Calculations on Sn2GaAg (P4/mmm) with hybrid DFT (HSE06) yield a lowest optical phonon at the zone centre (negative if imaginary) of 33.78 cm⁻¹.